First-principles data

formula & space group & system & functional & near-Fermi-level density of states (DOS, window half-width ≈ 0.2 eV) [states/eV per atom] \\
\hline
C2 Ge1 In1 Ti4 & P-6m2 & (11-20) face, 4.6 Å thick film & HISS & 0.330 \\